First-principles data

Compound	Space group	lab value	Functional	Result
tetragonal PbVO3	P4mm, tetragonal	Néel temperature = 45 K (ceramic)	r2SCAN+U	Néel temperature 26 K; T_MFA 62 K; Curie-Weiss temperature θ_CW -62 K
orthorhombic Ag14ZnGe	Amm2, orthorhombic	-	DFT (r2SCAN)	formation enthalpy 0.04 eV atom⁻¹